Task: estimate the r2SCAN+U result for tetragonal SrV$_{4}$O$_{9}$ [P4/n].
Answer: number of 3d electrons per vanadium atom in filled states 3.0, normalized first moment of the occupied V 3d projected density of states about the VBM -3.37 eV, number of 2p electrons per oxygen atom in filled states 4.9 and normalized first moment of the occupied O 2p projected density of states about the VBM -3.89 eV

Task: estimate the r2SCAN meta-GGA result for SbP4O12 [P-1].
Answer: number of 2p electrons per oxygen atom in filled states 4.9 and normalized first moment of the occupied O 2p projected density of states about the VBM -3.97 eV

Q: What does r2SCAN+U give for trigonal GdAg$_{2}$FeO$_{4}$ [P-3m1]?
A: The separation of the two highest valence bands in the VBM spin channel is 0.01 eV.

Task: estimate the HSE06 hybrid DFT result for tetragonal SrMg$_{3}$SiN$_{4}$ [I4$_{1}$/a].
Answer: theoretical minimum direct band gap 4.11 eV and theoretical band-gap energy (incl. SOC) 3.76 eV
When SrMg3SiN4 (I41/a) is measured, the optical gap is 3.9 eV (tetragonal, UCr4C4-type).

Task: estimate the r2SCAN meta-GGA result for tetragonal NiGa$_{2}$ [I4/mmm].
Answer: average volume per atom 14.8 Å³/atom

Task: estimate the r2SCAN meta-GGA result for cubic LiHfRhSn [F-43m].
Answer: nearest-neighbour bond length d(Hf–Rh) 2.77 angstrom and nearest-neighbour bond length d(Li–Sn) 2.77 angstrom

Q: What does r2SCAN meta-GGA give for Ta3C2 [R-3c]?
A: The nearest-neighbour bond length d(Ta–C) is 2.16 angstrom.

Task: estimate the r2SCAN+rVV10 shifted to the HSE06 gap result for orthorhombic Cs$_{2}$PdBr$_{3}$Cl [Amm2].
Answer: refractive index for 589 nm light polarised parallel to the a-axis 1.64, refractive index for 589 nm light polarised parallel to the b-axis 1.90 and n$_{c}$(589 nm) 1.86

Task: estimate the r2SCAN+U result for CuMgGe2O6 [C2/c].
Answer: number of 2p electrons per oxygen atom in filled states 5.1 and normalized first moment of the occupied O 2p projected density of states about the VBM -2.82 eV

Q: What does r2SCAN+U give for triclinic SrWF$_{6}$ [P-1]?
A: The number of 5d electrons per tungsten atom in filled states is 3.3, the normalized first moment of the occupied W 5d projected density of states about the VBM is -3.85 eV, the number of 2p electrons per fluorine atom in filled states is 5.6 and the normalized first moment of the occupied F 2p projected density of states about the VBM is -4.81 eV.

Q: What does r2SCAN meta-GGA give for cubic Ba$_{3}$Ta$_{4}$O$_{12}$ [Im-3m]?
A: The Ba 5d projected DOS at the Fermi level (states/eV per Ba atom) is 0.034, the Ta 5d projected DOS at the Fermi level (states/eV per Ta atom) is 0.74 and the O 2p projected DOS at the Fermi level (states/eV per O atom) is 0.029.

Q: What does r2SCAN meta-GGA give for tetragonal KNi$_{2}$S$_{2}$ [I4/mmm]?
A: The real part of the dielectric function at 633 nm is 4.1 and the Im(ε) at 633 nm is 5.3.